Calculated properties

Crystal; Symmetry; System; Method; Remark; Result
α-cristobalite SiO2 (101) with silanol number α_OH = 4.9 nm⁻² (single silanols); -; "C atom (in C6H15O3Si; bonded to 2 H, O and C; one of 3 alike) of the adsorbed product of the step O-H* + Si(OEt)4 → O-Si(OEt)3* + EtOH, adsorption density 0.61 nm⁻²"; r2SCAN on r2SCAN+rVV10 geometries; the product may have lower forms; "Bader charge on C in the ground state 0.51 e; Bader charge on C in the core-hole state, including the charge of the hole -0.53 e; adsorbate's uptake of Bader electrons in response to core ionisation (overstates the charge transfer) 0.06; CLS_max − CLS_min for C 1s over like atoms (initial state) 0.12 eV"
dissociative (e,2e) ionization of gas-phase CoF(CO)2 to CO⁺ and neutral CoF(CO); -; -; CCSD(T)//ωB97X-D3(BJ); not checked against measurements; thermodynamic energy threshold E_thr at 0 K 14.86 eV
tetragonal P42/nmc HfO2 with Sb substituting 18.8% of the cation sites and charge-compensating vacancies on 4.69% of the O sites; -; fully relaxed, single Hf26Sb6O61 SQS; r²SCAN; "not checked against measurements; the tetragonal cell is distorted, and is tetragonal only on average"; average high-frequency dielectric constant ε_∞ 4.95
a-InGaZnO4 at a low density of 4.75 g/cm³; -; O atom (bonded to 1 Ga and 2 Zn at 1.80 to 1.97 Å), non-defective cell, melt-quench realization 4; r2SCAN with semicore states; "such values missed their lab check; a learned potential made the glass"; oxygen-17 quadrupolar coupling C_Q 4.65 MHz
adsorbate-free Ge(001)-(2×1) strained biaxially by −3.0% in the surface plane; -; reaction BH3(g) → BH2* + H* (dissociative adsorption) at the two atoms of one dimer (bare Ge and bare Ge), 2.41 nm² slab cell; transition-state theory on RPBE//r2SCAN+rVV10; r2SCAN+rVV10 missed its lab check on barriers; "common logarithm of the rate constant in s⁻¹ for the adsorbed reactant to cross the barrier at 300 °C 11.5; common logarithm of the rate constant in s⁻¹ for the adsorbed reactant to cross the barrier at 400 °C 11.7; common logarithm of the rate constant in s⁻¹ for the adsorbed reactant to cross the barrier at 500 °C 11.9"
the reaction Sc(Me-amd)Cp2* → ScCp2* + Me-amd* on Al/Sc-terminated Al3Sc(111); -; Me-amd: N,N'-dimethylacetamidinate; optB88-vdW//rev-vdW-DF2; "the same calculation in rev-vdW-DF2 missed its lab check; only an estimate, as no saddle converged"; "energy barrier for the surface reaction from the adsorbed initial state 0.25 eV; transition-state energy referenced to the vapor-phase reactant -1.06 eV"
RuAl; Pm-3m; isolated 1.48 nm thick (110) slab, 7 monolayers, 300 K, transport along [1-10]; r²SCAN; "not checked against measurements; magnetic here, unlike the bulk, perhaps spuriously; functionals differ widely on its moments"; "ballistic conductance per unit width at E − E_F = -0.2 eV 19.0 G₀/nm; ballistic conductance per unit width at E − E_F = -0.1 eV 17.7 G₀/nm; ballistic conductance per unit width at E − E_F = +0.1 eV 15.4 G₀/nm; ballistic conductance per unit width at E − E_F = +0.2 eV 14.2 G₀/nm"
α-Al2O3; R-3c; Ta incorporated on the Al sublattice, energetically preferred configuration in each charge state; HSE06; "the supercell may bias an open shell's anisotropy; not checked against measurements"; "defect level E(+1/0) − E_v, hydrostatic strain with ΔV/V₀ = -1.5% 5.561 eV; defect level E(+1/0) − E_v, hydrostatic strain with ΔV/V₀ = +1.5% 5.506 eV; CTL (+1/0) referenced to the valence band edge, -2% in-plane biaxial strain on (001) 5.529 eV; CTL (+1/0) referenced to the valence band edge, +2% in-plane biaxial strain on (001) 5.320 eV; defect level E(+1/0) − E_v in the most stable orientation, uniaxially stressed along [100] to -1% strain 5.548 eV; defect level E(+1/0) − E_v in the most stable orientation, uniaxially stressed along [100] to +1% strain 5.495 eV"
monoclinic ZrO2(-111), hydroxylated (4.5 bridging OH per nm²); -; "reaction O-H* + Hf(NMe2)4 → O-Hf(NMe2)3* + HNMe2 (Hf(NMe2)4 = tetrakis(dimethylamido)hafnium) at a full inhibitor layer of ethanol (bound by EtOH + OH* → C2H5O* + H2O; 4.5 per nm²), less one molecule per cell,, lateral cell area: 1.33 nm²"; r2SCAN+rVV10; -; "Bader charge of the reacting O atom at the transition state -1.31 e; Bader charge of the reacting H atom at the transition state 0.58 e; Bader charge of the reacting Hf atom at the transition state 2.50 e; Bader charge of the reacting N atom at the transition state -1.24 e"
reaction Zn(Me-amd)(C2H5)* → Zn(C2H5)* + Me-amd* on Ru(0001); -; Me-amd: N,N'-dimethylacetamidinate; rev-vdW-DF2; "this method missed its lab check; no saddle, as the path falls straight to the products; a reactant or product has no intact minimum"; barrier along the proposed path, relative to the gas-phase reactant -3.30 eV
gas-phase ion-pair formation e⁻ + GeMe(CF3) → GeMe⁺ + CF3⁻ + e⁻; -; -; PBE0-D3(BJ)//ωB97X-D3(BJ); not checked against measurements; thermodynamic energy threshold E_thr at 0 K 8.17 eV
bare molybdenum(110); -; "MoOCl4 adsorbed on a full inhibitor layer of pyridine (bound by pyridine → C5H4N* + ½ H2; 4.6 per nm²), lateral cell area: 1.54 nm²"; r2SCAN+rVV10; "not checked against measurements; the adsorbed precursor is ionized, so this holds only at about one per cell"; molecular adsorption energy (negative if bound) -2.85 eV